## EuMgPb2 (P4/mmm, tetragonal)
r2SCAN results
absorptive part of the interband relative permittivity at 3 eV: 8.5
absorptive part of the interband relative permittivity at 5 eV: 6.4

## Ca3YbSb3 (Cc, monoclinic)
r2SCAN+rVV10 results
magnetization M: 0.00 μB per atom

## Ba2SnS4 (Ama2)
r2SCAN+rVV10 results
minimum tin–sulfur bond distance d_min: 2.40 Å
minimum barium–sulfur bond distance d_min: 3.00 Å

## PaZrCo2 (Amm2, orthorhombic)
r2SCAN results
average net Bader charge per Pa atom: 1.04 e
average net Bader charge per Zr atom: 1.42 e
average net Bader charge per Co atom: -1.23 e